crystal & system & method & remark & trap energy E$_T$ − E$_V$ for the 0/-1 transition, with respect to the Si$_{0.75}$Ge$_{0.25}$ valence band [eV] & trap energy E$_T$ − E$_V$ for the -1/-2 transition, with respect to the Si$_{0.75}$Ge$_{0.25}$ valence band [eV] \\
\hline
Si vacancy near the SiO$_2$/Si$_{0.75}$Ge$_{0.25}$(001) interface (Si$_{0.75}$Ge$_{0.25}$ strained to Si) & distance from interface 1 into the Si$_{0.75}$Ge$_{0.25}$: 3.5 Å & TASK & one site in one model; a nearby site is lower; a lower state of another sort isn't counted; includes a wider rearrangement of the stack; the same calculation in HSE06 missed its lab check & 0.31 & 0.38 \\